First-principles data

Within transition-state theory on optB88-vdW//r²SCAN+rVV10, the reaction HfCp(NMe2)3 → C11H22HfN3* + H* (by C-H scission; HfCp(NMe2)3 = (cyclopentadienyl)tris(dimethylamido)hafnium) on bare Co(0001) (0.84 nm² cell, gas at 10 Pa) (remark: r2SCAN+rVV10 missed its lab check on sticking probabilities; assumes that the H is carried off; crowded by its periodic images) is found to have a log10 of the net rate per site in s⁻¹, ignoring competing reactions (150 °C) of 4.1, a log10 of the net rate per site in s⁻¹, ignoring competing reactions (250 °C) of 4.1, a log10 of the net rate per site in s⁻¹, ignoring competing reactions (350 °C) of 4.0 and a log10 of the net rate per site in s⁻¹, ignoring competing reactions (450 °C) of 4.0.